Simulation summary

[r²SCAN+U and HSE06] Pr2CoTiO6 in P21/c: high-frequency dielectric constant = 4.80, ionic dielectric constant ε_ion = 19.1, RI = 2.19, birefringence Δn = 0.027, normal-incidence reflectance below the band gap = 0.139, electronic polarisability = 16.3 Å³ per formula unit
[r²SCAN+rVV10 and HSE06] K6MnTe4 in P63mc: high-frequency dielectric constant = 3.80, ionic dielectric constant ε_ion = 2.86, RI = 1.95, birefringence Δn = 0.029, normal-incidence reflectance below the band gap = 0.104, electronic polarisability = 49.1 Å³ per formula unit
[r²SCAN] monoclinic Y₄N₂Te₂S in C2/m: high-frequency dielectric constant = 7.03, ionic dielectric constant ε_ion = 8.85, RI = 2.65, birefringence Δn = 0.189, normal-incidence reflectance below the band gap = 0.205, electronic polarisability = 34.8 Å³ per formula unit
[HSE06] FeIn2SbO7 in Imma: high-frequency dielectric constant = 4.58, RI = 2.14, birefringence Δn = 0.015, normal-incidence reflectance below the band gap = 0.132, electronic polarisability = 16.6 Å³ per formula unit
[HSE06] orthorhombic Ca₃BCNCl₂ in Pnma: high-frequency dielectric constant = 3.82, RI = 1.95, birefringence Δn = 0.172, normal-incidence reflectance below the band gap = 0.104, electronic polarisability = 17.2 Å³ per formula unit
[HSE06] trigonal barium nickel niobate (Ba₃NiNb₂O₉) in P3̄m1: high-frequency dielectric constant = 4.58, RI = 2.14, birefringence Δn = 0.022, normal-incidence reflectance below the band gap = 0.132, electronic polarisability = 26.5 Å³ per formula unit
[HSE06] RbMgBO3 in P213: high-frequency dielectric constant = 2.42, RI = 1.56, birefringence Δn = 0.000, normal-incidence reflectance below the band gap = 0.047, electronic polarisability = 6.40 Å³ per formula unit
[r²SCAN+U and HSE06] monoclinic YWO₄ in C2: high-frequency dielectric constant = 5.98, ionic dielectric constant ε_ion = 15.8, RI = 2.45, birefringence Δn = 0.355, normal-incidence reflectance below the band gap = 0.176, electronic polarisability = 10.9 Å³ per formula unit
[r²SCAN] Hg2GeO4 in Fddd: high-frequency dielectric constant = 4.60, ionic dielectric constant ε_ion = 6.03, RI = 2.14, birefringence Δn = 0.253, normal-incidence reflectance below the band gap = 0.132, electronic polarisability = 13.5 Å³ per formula unit
[HSE06] orthorhombic NaMnAsO₄ in Pnma: high-frequency dielectric constant = 2.93, RI = 1.71, birefringence Δn = 0.015, normal-incidence reflectance below the band gap = 0.069, electronic polarisability = 8.35 Å³ per formula unit
[r²SCAN] Y3AuO6 in P-1: high-frequency dielectric constant = 4.62, ionic dielectric constant ε_ion = 10.0, RI = 2.15, birefringence Δn = 0.313, normal-incidence reflectance below the band gap = 0.133, electronic polarisability = 17.7 Å³ per formula unit
[HSE06] ZrS2 in P63mc: high-frequency dielectric constant = 7.17, RI = 2.68, birefringence Δn = 0.790, normal-incidence reflectance below the band gap = 0.208, electronic polarisability = 11.1 Å³ per formula unit; vs experiment: ZrS2 (CdI2 type, P-3m1): electronic permittivity 9.23 (in the basal plane, 298 K, infrared reflectance); ZrS2 (P-3m1): refractive index 3.14 (in the basal plane)
[r²SCAN and HSE06] orthorhombic BaCu(PO₄)F in P2₁2₁2₁: high-frequency dielectric constant = 2.97, ionic dielectric constant ε_ion = 7.42, RI = 1.72, birefringence Δn = 0.055, normal-incidence reflectance below the band gap = 0.071, electronic polarisability = 9.86 Å³ per formula unit
[HSE06] C-type neodymium sesquioxide: high-frequency dielectric constant = 3.72, RI = 1.93, birefringence Δn = 0.000, normal-incidence reflectance below the band gap = 0.101, electronic polarisability = 9.82 Å³ per formula unit; vs experiment: refractive index 1.93 (at 589 nm, cation coordination 6, mean if anisotropic)
[r²SCAN] double perovskite Sr₂ZnMoO₆ in I4/m: high-frequency dielectric constant = 4.83, ionic dielectric constant ε_ion = 29.6, RI = 2.20, birefringence Δn = 0.001, normal-incidence reflectance below the band gap = 0.140, electronic polarisability = 16.6 Å³ per formula unit
[r²SCAN] orthorhombic Ba₄AgCuO₆ in Cmcm: high-frequency dielectric constant = 5.39, ionic dielectric constant ε_ion = 10.4, RI = 2.32, birefringence Δn = 0.059, normal-incidence reflectance below the band gap = 0.158, electronic polarisability = 30.1 Å³ per formula unit
[r²SCAN+U and HSE06] tetragonal Rb₅Fe₃O₆ in I4̄2d: high-frequency dielectric constant = 3.27, ionic dielectric constant ε_ion = 7.37, RI = 1.81, birefringence Δn = 0.015, normal-incidence reflectance below the band gap = 0.083, electronic polarisability = 28.6 Å³ per formula unit
[r²SCAN+U and HSE06] triclinic NiRhF₄ in P1̄: high-frequency dielectric constant = 3.37, ionic dielectric constant ε_ion = 2.91, RI = 1.84, birefringence Δn = 0.299, normal-incidence reflectance below the band gap = 0.087, electronic polarisability = 7.34 Å³ per formula unit
[HSE06] tetragonal MnSnGeO₆ in P4₂nm: high-frequency dielectric constant = 5.26, RI = 2.29, birefringence Δn = 0.159, normal-incidence reflectance below the band gap = 0.154, electronic polarisability = 12.9 Å³ per formula unit
[r²SCAN and r²SCAN+rVV10] monoclinic BiSbTe₃ in P2₁/m: high-frequency dielectric constant = 22.1, ionic dielectric constant ε_ion = 49.8, RI = 4.70, birefringence Δn = 1.009, normal-incidence reflectance below the band gap = 0.421, electronic polarisability = 37.1 Å³ per formula unit
[HSE06] Sc2HfVO6 in R3: high-frequency dielectric constant = 4.38, RI = 2.09, birefringence Δn = 0.050, normal-incidence reflectance below the band gap = 0.125, electronic polarisability = 14.9 Å³ per formula unit
[r²SCAN] imiterite (Ag₂HgS₂): high-frequency dielectric constant = 9.05, ionic dielectric constant ε_ion = 6.83, RI = 3.01, birefringence Δn = 0.216, normal-incidence reflectance below the band gap = 0.251, electronic polarisability = 18.0 Å³ per formula unit
[r²SCAN] β-bismuth tetratitanate (remark: has imaginary modes): high-frequency dielectric constant = 6.17, RI = 2.48, birefringence Δn = 0.198, normal-incidence reflectance below the band gap = 0.181, electronic polarisability = 31.3 Å³ per formula unit, highest LO frequency of the IR-active modes = 967 cm^-1
[HSE06] monoclinic AgVO(AsO₄) in C2/c: high-frequency dielectric constant = 4.97, RI = 2.23, birefringence Δn = 0.476, normal-incidence reflectance below the band gap = 0.145, electronic polarisability = 13.0 Å³ per formula unit